crystal; system; method; remark; C_Q(¹⁷O) [MHz]; asymmetry parameter η of the electric field gradient tensor
amorphous InGaZnO4; "O atom (bonded to 1 In, 1 Ga and 2 Zn; to 1 In, 1 Ga and 1 Zn without the defect; 3.06 Å from the defect) at interstitial H (charge -1; as a hydroxyl; nearest metals Zn at 2.4 Å, Ga at 2.5 Å, Ga at 2.7 Å, Zn at 2.9 Å and Zn at 2.9 Å)"; DFT-r2SCAN; "such values missed their lab check; a learned potential made the glass; it may ionize in a larger cell; metals trap two of the electrons, and in HSE06 such forms are almost never as stable as charge +1"; -3.34; 0.36